reaction Mo(C2H5)Cp2Cl* → MoCp2Cl* + C2H5* on Mo(110) by optB88-vdW//rev-vdW-DF2 (remark: this method puts whole depositions too far uphill) → Δ_rE for separately adsorbed species -0.52 eV
reaction CH3CH* + O* → CH3C* + OH* on the Ru(10-15) surface by r2SCAN+rVV10//rev-vdW-DF2 (remark: not checked against measurements) → Δ_rE for separately adsorbed species -0.23 eV
methylated amorphous SiO2 with 2.8 Si-CH3/nm² and 1.4 OH/nm² (model of SiOCH), reaction [C8H17O3P]H* + Ru(EtCp)2 → [C8H17O3P]Ru(EtCp)* + EtCpH (Ru(EtCp)2 = bis(ethylcyclopentadienyl)ruthenium) at a full inhibitor layer of octylphosphonic acid (bound by OctPO3H2 + OH* → PC8H18O3* + H2O; 0.7 per nm²), simulation cell cross-section 1.45 nm² by optB88-vdW//r2SCAN+rVV10 (remark: not checked against measurements; one patch of a glass that a learned potential made; the slab may have a lower form) → reaction energy from the separated reactants to the adsorbed products -0.19 eV
the reaction BH3* → BH2* + H* on Rh(111) precovered with 23.8 B per nm², 1.01 nm² cell by rev-vdW-DF2 (remark: not checked against measurements; the surface itself rearranges; the layer rearranges into a lower form than its reference; an adsorbed state may be short-lived; the layer has a lower arrangement that the search missed) → Δ_rE for separately adsorbed species 0.02 eV
cleavage of hydrogen from surface-bound CH3CH2CH2, with CH3CH2CH and H both staying adsorbed, on tetragonal MoSi2(112) terminated by silicon by r2SCAN+rVV10//rev-vdW-DF2 (remark: not checked against measurements) → Δ_rE for separately adsorbed species 0.37 eV
amorphous Al2O3 surface with an OH density of 7.2 nm⁻², reaction [C4H9O3P]H* + Hf(NMe2)4 → [C4H9O3P]Hf(NMe2)3* + HNMe2 (Hf(NMe2)4 = tetrakis(dimethylamido)hafnium) at a full inhibitor layer of butylphosphonic acid (bound by BuPO3H2 + OH* → PC4H10O3* + H2O; 5.4 per nm²), less one molecule per cell,, simulation cell cross-section 1.11 nm² by HSE06-D3(BJ)//r2SCAN+rVV10 (remark: not checked against measurements; one patch of a glass that a learned potential made; the reference layer relaxed to a lower form; the slab has a lower form) → reaction energy from the separated reactants to the adsorbed products -2.05 eV, E(separated products) − E(separated reactants) -1.88 eV
SiH(CH3)2* fragmentation step giving SiHCH3* + CH3* on an Cu(111) slab by r2SCAN+rVV10//rev-vdW-DF2 (remark: not checked against measurements) → Δ_rE for separately adsorbed species 0.72 eV
SiCl2F2(ads) → SiCl2F(ads) + F(ads) on Si-terminated C54-phase TiSi2(111) by rev-vdW-DF2 (remark: not checked against measurements) → Δ_rE for separately adsorbed species -0.29 eV